r²SCAN ΔSCF on r²SCAN+rVV10 geometries gives a C atom (in C12H34HfN4; bonded to 3 H and N; C-N 1.48 Å; one of 3 alike) of reacted Hf(NEtMe)4 (turned into C12H34HfN4 (with H2 from the slab, on O)) on α-cristobalite SiO2(101) with 4.9 single silanols per nm² (coverage 0.61 per nm²) (remark: not checked against measurements; other products may be lower) a C 1s core-level shift (CLS) vs. C bonded to 3 H and N in gas-phase TEMAH, averaged over 4 such atoms of 0.64 eV, an initial-state term of the C 1s BE shift, ref. C bonded to 3 H and N in gaseous Hf(NEtMe)4 (average of 4 such atoms) of 1.17 eV and a final-state effect on the carbon 1s binding-energy shift relative to carbon bonded to 3 H and N in gas-phase Hf(NEtMe)4, averaged over 4 such sites of -0.53 eV. RPBE ΔSCF on r²SCAN+rVV10 geometries gives a C atom (bonded to H, 2 C and Co; one of 5 alike) of intact adsorbed CoCp(CO)2 on clean W(110) surface (θ = 0.88 nm⁻²) (remark: not checked against measurements; at best metastable, as a reacted form is lower) a core-level C 1s binding-energy shift (relative to C bonded to H, 2 C and Co in gaseous CoCp(CO)2, after adding the adsorbate-free surface's work function) of -1.59 eV. PBEsol ΔSCF on r²SCAN+rVV10 geometries predicts that a C atom (bonded to O and Co; one of 2 alike) of intact adsorbed dicobalt hexacarbonyl tert-butylacetylene on bare Ru(0001) (coverage 0.63 per nm²) (remark: not checked against measurements; partly dissociated, with a bond stretched by over 18%) has a core-level C 1s binding-energy shift (relative to C bonded to O and Co in gaseous CCTBA, a mean over 6 such atoms, after adding the adsorbate-free surface's work function) of -2.17 eV. HSE06 ΔSCF on r²SCAN+rVV10 geometries gives a C atom (bonded to H, 2 C and Ru; one of 4 alike) of intact adsorbed tricarbonyl(1,3-cyclohexadiene)ruthenium on HfO2(-111) (monoclinic, hydroxylated, 2.3 terminal OH nm⁻² + 2.3 bridging OH nm⁻²) (θ = 0.76 nm⁻²) (remark: not checked against measurements) a core-level C 1s binding-energy shift (relative to C bonded to H, 2 C and Ru in gaseous Ru(chd)(CO)3, a mean over 4 such atoms) of -0.58 eV. PBEsol ΔSCF on r²SCAN+rVV10 geometries predicts that a C atom (in C2H5; bonded to 3 H and C) of reacted ZnEt2 (split into C2H5Zn (on Ge and O) and C2H5 (on Si)) on Si0.5Ge0.5(100), with OH on each dimer's Si and H on its Ge, on alternate sides of the row (coverage 0.82 per nm²) (remark: not checked against measurements; one random arrangement of the alloy; other products may be lower) has a core-level C 1s binding-energy shift relative to C bonded to 3 H and C in gaseous ZnEt2 of -1.39 eV. r²SCAN ΔSCF on r²SCAN+rVV10 geometries gives a C atom (in C2H6In; bonded to 3 H and In; one of 2 alike) of the adsorbed product of the step O-H* + InMe3 → O-InMe2* + CH4 on OH/H-terminated AlN(10-10) (one OH on each top-layer Al, one H on each top-layer N) (θ = 1.08 nm⁻²) (remark: not checked against measurements; the surface is metastable, as it has a lower form; the product may have lower forms) an E_B(C 1s) − E_B(C 1s, C bonded to 3 H and In in gas-phase InMe3) of -0.80 eV, an initial-state part of the C 1s shift relative to C bonded to 3 H and In in gaseous InMe3 of 0.14 eV and a final-state component of the C 1s XPS shift relative to C with 3 H and In neighbors in gaseous trimethylindium of -0.94 eV. PBEsol ΔSCF on r²SCAN+rVV10 geometries predicts that a C atom (in C9H24HfN3; bonded to 2 H, N and C; one of 3 alike) of the adsorbed product of the step O-H* + Hf(NEtMe)4 → O-Hf(NEtMe)3* + HNEtMe on α-Al2O3 with a hydroxylated (0001) facet carrying terminal OH at 5.1 nm⁻² and bridged OH at 5.1 nm⁻² (θ = 0.73 nm⁻²) (remark: not checked against measurements; the product may have lower forms) has a C 1s core-level shift with respect to C bound to 2 H, N and C in gaseous TEMAH of -0.44 eV. HSE06 ΔSCF on r²SCAN+rVV10 geometries predicts that a C atom (bonded to 2 H, C and Ga; one of 3 alike) of intact adsorbed GaEt3 on (2×1)-reconstructed Si(100) surface with one Si–NH2 and one Si–H per dimer, all Si–NH2 on the same side of the row (θ = 0.85 nm⁻²) (remark: not checked against measurements) has a ΔE_B(C 1s) vs. C bonded to 2 H, C and Ga in the free GaEt3 molecule of -2.05 eV. HSE06 ΔSCF on r²SCAN+rVV10 geometries predicts that a C atom (bonded to N and 3 C; C-N 1.48 Å, C-C 1.54 to 1.57 Å) of intact adsorbed W(NtBu)2(NMe2)2 on pristine β-Si3N4(0001) (θ = 0.67 nm⁻²) (remark: not checked against measurements; the surface is metastable, as it has a lower form; partly dissociated, with a bond stretched by over 18%) has a core-level C 1s binding-energy shift (relative to C bonded to N and 3 C in gaseous W(NtBu)2(NMe2)2) of 1.52 eV. PBEsol ΔSCF on r²SCAN geometries predicts that a C–Ga defect pair (CO–GaHf) in ordered Hf0.5Zr0.5O2 [Pc] (polar orthorhombic phase, Hf and Zr in alternate (001) planes, charge +1, on the O site with 2 Hf at 2.12 to 2.24 Å and 2 Zr at 2.15 to 2.26 Å, atom: C with 2 O at 1.46 to 1.50 Å, 1 Ga at 1.93 Å and 2 Zr at 2.36 to 2.79 Å, part of the defect) (remark: such values missed their lab check) has a C 1s core-level shift with respect to C_O in the -2 charge state of 5.42 eV. r²SCAN ΔSCF on r²SCAN+rVV10 geometries predicts that a C atom (bonded to 3 H and Si; one of 3 alike) of intact adsorbed SiMe3(NMe2) on bare Pt(111) (coverage 0.94 per nm²) (remark: not checked against measurements) has a core-level C 1s binding-energy shift (relative to C bonded to 3 H and Si in gaseous SiMe3(NMe2), after adding the adsorbate-free surface's work function) of -0.29 eV, a C 1s BE shift (initial-state only, adsorbate-free surface WF added, vs. C bound to 3 H and Si in TMSDMA gas) of 1.72 eV and a C 1s binding energy shift due to final-state screening (reference: carbon attached to 3 H and one Si in an isolated SiMe3(NMe2) molecule, after addition of the work function of the surface without adsorbate) of -2.01 eV. HSE06 ΔSCF on r²SCAN+rVV10 geometries gives a C atom (in C12H10Co2O6; bonded to O, C and 2 Co) of reacted dicobalt hexacarbonyl tert-butylacetylene (rearranged) on hydroxylated (-111) face of monoclinic-phase ZrO2 bearing 4.5 bridging OH groups per square nanometer (θ = 0.75 nm⁻²) (remark: not checked against measurements; other products may be lower) a core-level C 1s binding-energy shift (relative to C bonded to O and Co in gaseous CCTBA, a mean over 6 such atoms) of -2.34 eV. RPBE ΔSCF on r²SCAN+rVV10 geometries predicts that a C atom (in C2H5N; bonded to 3 H and N) of the adsorbed product of the step NMe2* → MeN=CH2* + H* (earlier: NMe2 is adsorbed alone) on clean Cu(111) surface (θ = 1.14 nm⁻²) (remark: not checked against measurements; the product may have lower forms) has a core-level C 1s binding-energy shift (relative to C bonded to 3 H and N in gaseous HNMe2, after adding the adsorbate-free surface's work function) of -0.79 eV. r²SCAN ΔSCF on r²SCAN+rVV10 geometries gives a C atom (bonded to H, N and C; one of 2 alike) of intact adsorbed pyrrole on bare anatase TiO2(101) (coverage 0.86 per nm²) (remark: not checked against measurements) a core-level C 1s binding-energy shift (relative to C bonded to H, N and C in gaseous pyrrole) of -0.38 eV, an initial-state part of the C 1s shift (relative to C bonded to H, N and C in gaseous pyrrole) of 0.90 eV and a final-state (screening) part of the C 1s shift (relative to C bonded to H, N and C in gaseous pyrrole) of -1.28 eV. PBEsol ΔSCF on HSE06 geometries gives a C atom (bonded to 1 C at 1.58 Å and 3 Si at 1.89 to 1.96 Å; 1.7 Å from the defect's centre; 3.7 Å into the 4H-SiC from the interface) at a Si vacancy (charge -1; spin moment 1 μB; 2.2 Å into the 4H-SiC from the interface) in a stack of SiO2 on 4H-SiC(11-20) (remark: atoms' shifts narrowly missed their lab check; one small model of the interface; the mean of any spin-split line; includes a wider rearrangement of the stack; atoms move off their sites) a shift in the carbon 1s core-electron binding energy from its mean inside the pristine 4H-SiC of 0.45 eV. r²SCAN ΔSCF on r²SCAN+rVV10 geometries gives a C atom (in C3H9Si; bonded to 3 H and Si; C-Si 1.86 Å; one of 2 alike) of reacted SiMe3Cl (split into C3H9Si (on O) and Cl (on Zn)) on wurtzite (B4) ZnO with a bare (10-10) surface (θ = 0.75 nm⁻²) (remark: not checked against measurements; other products may be lower) a C 1s photoelectron line shift in binding energy, with C coordinated to 3 H and one Si in TMCS vapor set to zero of -1.02 eV, an initial-state contribution to the C 1s core-level binding-energy shift relative to C bonded to 3 H and Si in gaseous SiMe3Cl of 0.15 eV and a ΔE_FS, final-state part of the C 1s CLS referenced to C bound to 3 H and Si in gaseous (CH3)3SiCl of -1.17 eV. PBEsol ΔSCF on r²SCAN+rVV10 geometries predicts that a C atom (in C14H20HfO; bonded to 3 C, and to Mo of the surface) of reacted Hf(MeCp)2Me(OMe) (rearranged) on clean Mo(110) surface (θ = 0.65 nm⁻²) (remark: not checked against measurements; other products may be lower) has a core-level C 1s binding-energy shift (relative to C bonded to 3 C and Hf in gaseous Hf(MeCp)2Me(OMe), after adding the adsorbate-free surface's work function) of -1.26 eV. RPBE ΔSCF on r²SCAN+rVV10 geometries gives a C atom (bonded to 3 H and C) of intact adsorbed HNEtMe on bare TiN (100) substrate (θ = 0.86 nm⁻²) (remark: not checked against measurements; the hole is probably overscreened in this small cell) a core-level C 1s binding-energy shift (relative to C bonded to 3 H and C in gaseous HNEtMe, after adding the adsorbate-free surface's work function) of -1.64 eV. PBEsol ΔSCF on r²SCAN+rVV10 geometries gives a C atom (in C2H5Al; bonded to 3 H and C) of reacted AlEt3 (split into C2H5Al (on Ga and N) and 2 × C2H5 (on Ga)) on bare GaN (10-10) substrate (θ = 1.01 nm⁻²) (remark: not checked against measurements; other products may be lower) a ΔBE(C 1s) vs. C bonded to 3 H and C in AlEt3(g) of -0.25 eV. r²SCAN ΔSCF on r²SCAN+rVV10 geometries predicts that a C atom (bonded to H, 2 C and Hf; one of 5 alike) of intact adsorbed HfCp(NMe2)3 on bare InP(110) (coverage 0.68 per nm²) (remark: not checked against measurements) has a C 1s core-level shift with respect to C bound to H, 2 C and Hf in gas-phase CpHf(NMe2)3 of 0.18 eV, an initial-state part of the C 1s shift (relative to C bonded to H, 2 C and Hf in gaseous HfCp(NMe2)3) of 1.22 eV and a screening contribution to the C 1s CLS vs. C bonded to H, 2 C and Hf in gas-phase CpHf(NMe2)3 of -1.04 eV.